Calculated properties

compound, system, theory, remark, result
"thermal ALD of Mo on Mo(111) from Mo(C6H6)2, then HCOOH", "doses: 10 Pa for 2 s then 100 Pa for 10 s, with 5 s purges", a mean-field microkinetic model on optB88-vdW//rev-vdW-DF2 (worse than guessing on published processes), "this model missed its lab check; the model has no sink for the precursor's carbon, so any that stays limits growth; saturation is unsure, as dense layers rebuild the surface; no growth of Mo, with solid MoO2 favoured; that may be false, as this functional puts deposition too far uphill", net growth per cycle (GPC) of Mo at 100 °C 0.016 atoms/nm²
thermal MoCl₄–SiH₂I₂ ALD cycle for MoSi₂ on the Mo/Si-terminated (110) face of tetragonal MoSi₂, "doses: 10 Pa for 2 s then 100 Pa for 10 s, with 5 s purges", a mean-field microkinetic model on r2SCAN+rVV10//rev-vdW-DF2 (worse than guessing on published processes), "this model missed its lab check; some by-products' volatility is assumed; no growth of MoSi2; that may be false, as this functional puts deposition too far uphill", net growth per cycle (GPC) of Mo at 100 °C 0.00 atoms/nm²; net growth per cycle (GPC) of Si at 100 °C 0.00 atoms/nm²; net growth per cycle (GPC) of Mo at 200 °C 0.00 atoms/nm²; net growth per cycle (GPC) of Si at 200 °C 0.0089 atoms/nm²
Mo₅Si₃ grown by thermal ALD on Si-terminated Mo₅Si₃(110) with the pulse sequence MoH2Cp2 → Si₂H₆, "doses: 10 Pa for 2 s then 100 Pa for 10 s, with 5 s purges", a mean-field microkinetic model on optB88-vdW//rev-vdW-DF2 (worse than guessing on published processes), "this model missed its lab check; the model has no sink for the precursor's carbon, so any that stays limits growth; no growth of Mo5Si3, with solid SiC favoured; that may be false, as this functional puts deposition too far uphill", net growth per cycle (GPC) of Mo at 400 °C 0.00 atoms/nm²; net growth per cycle (GPC) of Si at 400 °C 0.00 atoms/nm²
"thermal ALD of Mo₂N on Mo/N-terminated β-Mo₂N(001) from MoBr₄, then NH₃, then H₂", "doses: 10 Pa for 2 s then 100 Pa for 10 s then 100 Pa for 10 s, with 5 s purges", a mean-field microkinetic model on RPBE//rev-vdW-DF2 (worse than guessing on published processes), "this model missed its lab check; the model lacks some of a nitride's states, so a lack of growth may be false; growth from the precursor alone may be false; saturation is unsure, as dense layers rebuild the surface; no growth of Mo2N; that may be false, as this functional puts deposition too far uphill", net growth per cycle (GPC) of Mo at 100 °C 0.00 atoms/nm²; net growth per cycle (GPC) of N at 100 °C 0.00 atoms/nm²; net growth per cycle (GPC) of Mo at 200 °C 0.00 atoms/nm²; net growth per cycle (GPC) of N at 200 °C 0.00 atoms/nm²; net growth per cycle (GPC) of Mo at 300 °C 0.00 atoms/nm²; net growth per cycle (GPC) of N at 300 °C 0.017 atoms/nm²